| formula | space group | system | functional | result |
|---|---|---|---|---|
| C5H5BrClN | Pca21 | at 0.5 GPa | HSE06+D3(BJ) | electron band mass 2.99 m_e |
| GaAl2As3 | No. 156 | - | HSE12 | calculated bandgap 2.20 eV |